Calculated properties

Zn4SeS3 in P-43m, Sn on S's site, an ordered alloy by HSE06 (remark: the host's gap may be too narrow) -> transition level above valence band (+4/+2) 0.60 eV, transition level below conduction band (+4/+2) 2.44 eV, transition level above valence band (+2/+1) 0.81 eV, transition level below conduction band (+2/+1) 2.22 eV, transition level above valence band (+1/0) 1.32 eV, transition level below conduction band (+1/0) 1.71 eV
initially bare Ge(100), with buckled dimers (p(2×2)), after adsorbing 6.3 S per nm², reaction S(g) → S(surface), 1.28 nm² cell by r2SCAN+rVV10 (remark: this method missed its lab check on metals; a rebuilt layer, which a real surface needn't reach) -> mean reaction energy (from zero up to this coverage) -4.28 eV
bare AlN(10-10), surface N atom (bonded to 3 Al, and to B of the adsorbate; level with the adsorbate-free surface's top heavy atom) beside reacted B2H6 (rearranged), coverage 1.08 per nm² by r2SCAN+rVV10 (remark: other products may be lower) -> shortest bond length N-Al 1.87 Å, longest bond length N-Al 1.88 Å, bond length N-B (to the adsorbate) 1.51 Å
bixbyite yttrium(III) oxide, interstitial H atom complexed with a substitutional Hf impurity at the Y site, net charge +1, electron spin 1/2, host Y site with 6 bonds to O averaging 2.28 Å, symmetry close to C1 by HSE06 (remark: this charge is never the stable one) -> net spin on all the H atoms 0.62 electrons, net spin on all the Hf atoms 0.00 electrons, net spin on all the O atoms 0.38 electrons, net spin on all the Y atoms 0.00 electrons
Ga-Zn-O in the amorphous phase (Ga:Zn at. ratio 1:1), O atom (bonded to 2 Ga and 1 Zn; 3.09 Å from the defect) at an O vacancy holding one H (charge +1; as H on metal; the missing O was bonded to 1 Ga and 3 Zn; nearest metals Zn at 1.9 Å, Zn at 1.9 Å, Ga at 2.0 Å, Zn at 2.4 Å and Zn at 3.7 Å) by HSE06 on r2SCAN geometries (remark: such values missed their lab check; a learned potential made the glass) -> quadrupole coupling C_Q of ¹⁷O 6.55 MHz
molybdenum mononitride (MoN) in Pnma, Ge diffusion by exchange with a vacancy, Mo-site substitution plus Mo vacancy, b < c < a cell convention by optB86b-vdW on r2SCAN geometries (remark: the same calculation in r2SCAN missed its lab check; the perfect host can distort, which makes this less sure; a structure wasn't relaxed in its final electronic state) -> activation energy of diffusion at a fixed vacancy concentration 2.09 eV
amorphous mixed oxide of indium, gallium and zinc in the atomic proportions 2:3:1, Ga atom (bonded to 5 O at 1.86 to 2.12 Å), non-defective cell, melt-quench realization 8 by r²SCAN (remark: such values missed their lab check; a learned potential made the glass) -> quadrupole coupling C_Q of ⁷¹Ga 22.2 MHz, field-gradient asymmetry η 0.78
bare β-phase Si$_{3}$N$_{4}$ (0001) surface, reaction HfCl4 → HfCl3* + Cl* (dissociative adsorption), surface cell area 1.50 nm² by rev-vdW-DF2//r2SCAN+rVV10 (remark: r2SCAN+rVV10 missed its lab check on barriers; a higher saddle may lie on the way; other bonds change too; the saddle covers only a later part of the step; the saddle covers only part of the step) -> reverse barrier 1.92 eV
reaction RuCp2* + O* → Ru(cyclo[CCHCHCHCH])(Cp)* + OH* on Ru(10-15) precovered with 8.9 O per nm², 1.69 nm² surface supercell by optB88-vdW//rev-vdW-DF2 (remark: the same calculation in rev-vdW-DF2 missed its lab check on clean surfaces' barriers; the layer rearranges into a higher form than its reference, and a lower one may exist; an adsorbate's ring lies on the surface, and has nearly left its metal; the layer rearranges into a lower form than its reference; the layer has a lower arrangement that the search missed; the barrier may be far too high, as the path may not begin at the reactant's lowest pose; the search may have missed a lower arrangement of the layer) -> activation barrier from the separately adsorbed reactants 1.52 eV
clean (101)-oriented anatase-type TiO$_{2}$ surface, F atom (in ClF2; bonded to Cl; F-Cl 1.73 Å) of reacted ClF3 (split into ClF2 (on O) and F (on Ti)), coverage 0.86 × 10¹⁴ cm⁻² by r2SCAN on r2SCAN+rVV10 geometries (remark: other products may be lower) -> Bader charge of F (ground state) -0.46 e, Bader charge of F (with the core hole, counting its charge) 0.09 e, adsorbate's gain of Bader electrons with the core hole (which overstates the charge transfer) 0.41
monoclinic hafnium dioxide, interstitial Li atom complexed with a substitutional Sn impurity at the Hf site, net charge +1 e by r²SCAN -> Bader charge of O (one atom 3.1 Å from the defect's centre) -1.34 e, Bader charge of Hf (mean over 2 atoms 3.4 Å from the defect's centre) 2.64 e, Bader charge of O (one atom 3.6 Å from the defect's centre) -1.36 e, Bader charge of Hf (one atom 3.6 Å from the defect's centre) 2.66 e, Bader charge of Hf (one atom 3.7 Å from the defect's centre) 2.63 e
diamond (carbon), Hf substitutional, charge +1, spin 1/2, about Cs symmetry, nucleus: C with 4 C at 1.49 to 1.58 Å and 1 Hf at 2.54 Å, 1.49 Å from the atom with the most spin, mean of 2 alike by HSE06 -> isotropic ¹³C hyperfine coupling a -6.99 MHz, axial ¹³C hyperfine coupling b (A∥ = a + 2b) 3.00 MHz, net spin on the atom (in its Voronoi cell) 0.015 electrons, net s spin on the atom (in its PAW sphere) -0.001 electrons, net p spin on the atom (in its PAW sphere) 0.006 electrons
the gas-phase ligand exchange SiF4 + SiCl4 → SiClF3 + SiCl3F by r2SCAN-D4//ωB97X-D3(BJ) (remark: not checked against measurements) -> activation enthalpy at 298 K (from separated reactants, singlet path) 165.7 kJ/mol
pyridine adsorbed on hydroxylated monoclinic ZrO2(001), with 7.5 bridging OH per nm², associative (non-dissociative) adsorption at 0.93 nm⁻² by rev-vdW-DF2//r2SCAN+rVV10 (remark: not checked against measurements) -> adsorption energy (negative if bound) -0.91 eV
originally bare ZrN(100) in which 4.8 N per nm² were replaced by 3 Cl apiece, surface unit cell of 0.84 nm² by r2SCAN+rVV10 (remark: a rebuilt layer, which a real surface needn't reach; from a provisional projection) -> mean ICOHP of the intact back bonds to N before the modification (lifted surface Zr bonded to 4 Cl of the added atoms) -3.58 eV, mean ICOHP of the intact back bonds to N after the modification (lifted surface Zr bonded to 4 Cl of the added atoms) -4.22 eV
dissociation of adsorbed CH$_{3}$CH(CH$_{3}$)NCHCH$_{3}$ into adsorbed CH$_{3}$CH(CH$_{3}$)NCCH$_{3}$ and H on the Co/Si-terminated CoSi$_{2}$(110) surface by harmonic transition-state theory on r2SCAN+rVV10//rev-vdW-DF2 (remark: the same calculation in rev-vdW-DF2 missed its lab check on barriers) -> log10 of the forward rate constant in s⁻¹ (200 °C) 9.9, log10 of the forward rate constant in s⁻¹ (300 °C) 10.5, log10 of the forward rate constant in s⁻¹ (400 °C) 10.9, log10 of the backward rate constant in s⁻¹ (300 °C, per site at unit coverages) 7.5, log10 of the reaction probability per collision from the gas (300 °C) 0.0
[VO(C$_{6}$H$_{5}$O$_{2}$)$_{2}$(H$_{2}$O)$_{2}$]⁺ cation in water, distorted octahedral, singlet, ligand bound by 2 phenolic O and 1 phenolic OH, protonated at coordinated phenolic O and phenolic O; ligand, in any protonation state: catecholate by B3LYP-D4/C-PCM with no outer waters -> bond length from V to the ligand's phenolic O 1.813 Å, bond length from V to the ligand's phenolic OH 2.354 Å, bond length from V to oxo 1.571 Å, shortest bond length from V to water 2.057 Å, longest bond length from V to water 2.097 Å
GaN in P63mc, cleavage through a sheet of interstitial H in the (10-10) plane, wurtzite structure, 3.02 H per nm² or 1 per 2 primitive cells of the plane, neutral cell, cut between atomic planes 1.84 Å apart, with Ga and N outermost on both sides by r²SCAN -> largest atomic magnetic moment (rigidly separated, far apart) 0.18 μB
3C-silicon carbide in F$\bar{4}$3m, substitutional Co impurity at the Si site, N↑ − N↓ equivalent to 0 μB at q = +1 and 1 μB at q = 0 by r2SCAN + one-dimensional multiphonon theory with HSE06 coupling (remark: such values missed their lab check badly, and real capture can be far faster) -> direct multiphonon capture cross-section at 300 K (hole capture at charge 0) 7.8e-18 cm²
WSi2 in I4/mmm, interstitial Ge by PBEsol on r2SCAN geometries (remark: not checked against measurements; may not be converged with the cell's size; it pushes an atom of Si off its site) -> solution energy (against bulk Ge) 6.78 eV
oxidation of the Si–H bond in the silicon cluster model Si(SiH$_{3}$)$_{3}$–H by aqueous HOCl, oxidation by a one-step mechanism, 1 mol dm⁻³ etchant, 3 explicit water molecules added by r2SCAN-D4/SMD//B3LYP-D4 (remark: this method missed its lab check; the change with temperature is unreliable; another saddle is lower in this method; only the oxidant's O transfer was searched, and its Cl transfer may be much faster) -> log10 of the Eyring rate per bond in s⁻¹ (80 °C, 1 mol/L of etchant) -1.0
H$_{2}$F$_{3}$⁻-induced splitting of Si(OH)F$_{2}$-OSi(OH)$_{3}$ (SiO$_{2}$ model cluster) at its Si–O bond under aqueous conditions, microsolvated by 3 extra waters, 1 mol/L etchant, associative route by LC-ωPBE-D3(BJ)/SMD//B3LYP-D4 (remark: this method missed its lab check) -> Gibbs energy of the reactant complex relative to the separated reactants (25 °C) -1.2 kJ/mol, Gibbs energy of the first transition state relative to the separated reactants (Si-F forms, 25 °C) 21.8 kJ/mol, Gibbs energy of the first intermediate relative to the separated reactants (adduct, 25 °C) -2.2 kJ/mol, Gibbs energy of the second transition state relative to the separated reactants (H transfer, 25 °C) 5.8 kJ/mol, Gibbs energy of the second intermediate relative to the separated reactants (adduct, 25 °C) -7.9 kJ/mol, Gibbs energy of the third transition state relative to the separated reactants (Si-F forms and H transfer, 25 °C) 22.6 kJ/mol
h-boron nitride in P6$_{3}$/mmc, substitutional O impurity at the N site complexed with a substitutional C impurity at the N site, at the experimental lattice parameters, charge state 0 by r²SCAN -> Bader charge of B (one atom 0.8 Å from the defect's centre) 2.09 e, Bader charge of B (one atom 1.9 Å from the defect's centre, the lower in value of 2 sorts there) 2.12 e, Bader charge of B (one atom 1.9 Å from the defect's centre, the higher in value of 2 sorts there) 2.24 e, Bader charge of N (mean over 2 atoms 2.2 Å from the defect's centre) -2.23 e, Bader charge of B (one atom 2.6 Å from the defect's centre) 2.25 e, Bader charge of B (one atom 2.7 Å from the defect's centre) 2.11 e
silanol-terminated SiO$_{2}$ (α-cristobalite, (101) face) with 4.9 single ≡Si–OH sites per nm², surface O atom (bonded to Si, and to Hf of the adsorbate; 0.3 Å below the adsorbate-free surface's top heavy atom) beside the adsorbed product of the step O-Hf(NEtMe)3* + AcOH → O-Hf(NEtMe)2(OAc)* + HNEtMe (earlier: Hf(NEtMe)4 binds at O-H and loses NEtMe as HNEtMe), coverage 0.61 × 10¹⁴ cm⁻² by r2SCAN on r2SCAN+rVV10 geometries (remark: the product may have lower forms) -> Bader charge of O (ground state) -1.49 e, Bader charge of O (with the core hole, counting its charge) -0.84 e